formula	symmetry	case	theory	remark	result
ZnGaInO4	P2/m	Ga-W pair (Ga_Zn–W_In), cations ordered, In site, first shell of 6 O with mean distance 2.19 Å, m_tot = 1 μB at q = +3 and 2 μB at q = +2	DD-r²SCAN + one-dimensional multiphonon theory with HSE06 coupling	the pair isn't bound at some charges; the carrier changes its orbital on the way; from an extrapolated curve; near or past the s-wave limit, so it only shows fast capture; such values missed their lab check badly, and real capture can be far faster	direct multiphonon-emission cross section for conduction-band electron capture at 300 K, q = +3 3.8e-13 cm²
4H-SiC	P63mc	Sc-vacancy pair (Sc_Si–V_Si), Si(h) and Si(k) sites, total magnetization 3 μ_B (q = -2) and 2 μ_B (q = -3)	HSE06 + one-dimensional multiphonon theory	the same atoms are lower as another defect; the spin is unsure; the pair isn't bound at some charges; from an extrapolated curve; other routes probably dominate; such values missed their lab check badly, and real capture can be far faster	direct multiphonon-emission cross section for conduction-band electron capture at 300 K, q = -2 4.1e-21 cm²; direct multiphonon-emission cross section for conduction-band electron capture at 150 K, q = -2 3.5e-22 cm²; direct multiphonon-emission cross section for conduction-band electron capture at 450 K, q = -2 1.2e-20 cm²; direct multiphonon electron capture coefficient at 300 K for the defect in charge state -2 8.1e-14 cm³/s; apparent activation energy for thermally activated electron capture, from σn(T) near 300 K, capture at charge -2 0.08 eV
beta-Ga2O3	C2/m	Zr on Ga's site next to a vacancy of Ga, on the Ga site with 4 O neighbours at a mean 1.84 Å and the Ga site with 4 O neighbours at a mean 1.84 Å, net spin 1 μB at charge +1 and 2 μB at charge 0, in a metastable form at charge +1	HISS + one-dimensional multiphonon theory with HSE06 coupling	it has rearranged away from the named sites; one charge is never the lowest (negative U); may be a broken-symmetry spin state; the host also self-traps holes; its two charges lie on unlike sites; from an extrapolated curve; such values missed their lab check badly, and real capture can be far faster	direct NMP hole capture cross section, 300 K, charge state 0 3.3e-15 cm²
β-Si3N4	P63/m	C-C pair (C_Si–C_Si), overall spin moment 1 μB when the defect charge is -1, 0 μB when it is -2, metastable arrangement when it is -2	r²SCAN + one-dimensional multiphonon theory with HSE06 coupling	one charge is never the lowest (negative U); depends on where the coupling is taken; such values missed their lab check badly, and real capture can be far faster	direct multiphonon-emission cross section for conduction-band electron capture at 300 K, q = -1 1.5e-17 cm²
wurtzite AlN	-	As substitutional on Al, total magnetic moment 1 μB for q = +1 and 0 μB for q = 0	HSE06 + one-dimensional multiphonon theory	one charge is never the lowest (negative U); one vibration describes it poorly; other routes probably dominate; depends on where the coupling is taken; such values missed their lab check badly, and real capture can be far faster	direct multiphonon-emission cross section for conduction-band electron capture at 300 K, q = +1 7.1e-18 cm²; direct multiphonon-emission cross section for conduction-band electron capture at 150 K, q = +1 1.1e-17 cm²; direct multiphonon-emission cross section for conduction-band electron capture at 450 K, q = +1 7.9e-18 cm²; direct multiphonon electron capture coefficient at 300 K for the defect in charge state +1 1.5e-10 cm³/s; apparent activation energy for thermally activated electron capture, from σn(T) near 300 K, capture at charge +1 -0.01 eV
wurtzite GaN	P63mc	Li on Ga's site next to Mg on Ga's site, net spin 2 μB at charge -1 and 1 μB at charge -2	DD-r²SCAN + one-dimensional multiphonon theory with HSE06 coupling	the pair isn't bound at some charges; from an extrapolated curve; near or past the s-wave limit, so it only shows fast capture; such values missed their lab check badly, and real capture can be far faster	direct NMP hole capture cross section, 300 K, charge state -2 2.9e-14 cm²
anatase TiO2	-	N substitutional on O, total magnetic moment 0 μB for q = +7 and 1 μB for q = +6	DD-r²SCAN + one-dimensional multiphonon theory with HSE06 coupling	it has rearranged away from the named sites; the same atoms are lower as another defect; one charge is never the lowest (negative U); an unsure charge correction; one vibration describes it poorly; from an extrapolated curve; other routes probably dominate; such values missed their lab check badly, and real capture can be far faster	direct multiphonon-emission cross section for conduction-band electron capture at 300 K, q = +7 5.1e-15 cm²
baddeleyite-type HfO2	-	Ba-vacancy pair (Ba_Hf–V_O), O site in a shell of 3 Hf, mean radius 2.08 Å, charge states 0 and -1 with net moments of 0 μB and 1 μB respectively	DD-r²SCAN + one-dimensional multiphonon theory with HSE06 coupling	such values missed their lab check badly, and real capture can be far faster	direct multiphonon-emission cross section for conduction-band electron capture at 300 K, q = 0 1.3e-14 cm²
cubic Y2O3	Ia-3	Fe on Y's site, on the Y site with 6 O neighbours at a mean 2.28 Å, net spin 5 μB at charge 0 and 4 μB at charge -1	HISS + one-dimensional multiphonon theory with HSE06 coupling	the host also self-traps holes; other routes probably dominate; depends on where the coupling is taken; such values missed their lab check badly, and real capture can be far faster	direct NMP hole capture cross section, 300 K, charge state -1 7.9e-23 cm²
zinc-blende InP	F-43m	interstitial P, net spin 0 μB at charge +3 and 1 μB at charge +2	r²SCAN + one-dimensional multiphonon theory with HSE06 coupling	one charge is never the lowest (negative U); one vibration describes it poorly; from an extrapolated curve; other routes probably dominate; depends on where the coupling is taken; such values missed their lab check badly, and real capture can be far faster	direct multiphonon-emission cross section for conduction-band electron capture at 300 K, q = +3 9.3e-16 cm²
monoclinic ZrO2	-	Pb substitutional on Zr, total magnetic moment 1 μB for q = -1 and 0 μB for q = -2	r²SCAN + one-dimensional multiphonon theory with HSE06 coupling	one charge is never the lowest (negative U); such values missed their lab check badly, and real capture can be far faster	direct multiphonon-emission cross section for conduction-band electron capture at 300 K, q = -1 3.6e-19 cm²
rutile SnO2	-	Ir substitutional on Sn, total magnetic moment 2 μB for q = +1 and 1 μB for q = 0	HSE06 + one-dimensional multiphonon theory	other routes probably dominate; such values missed their lab check badly, and real capture can be far faster	direct multiphonon-emission cross section for conduction-band electron capture at 300 K, q = +1 5.4e-23 cm²; direct multiphonon-emission cross section for conduction-band electron capture at 150 K, q = +1 8.5e-23 cm²; direct multiphonon-emission cross section for conduction-band electron capture at 450 K, q = +1 4.8e-23 cm²; direct multiphonon electron capture coefficient at 300 K for the defect in charge state +1 1.3e-15 cm³/s; apparent activation energy for thermally activated electron capture, from σn(T) near 300 K, capture at charge +1 -0.01 eV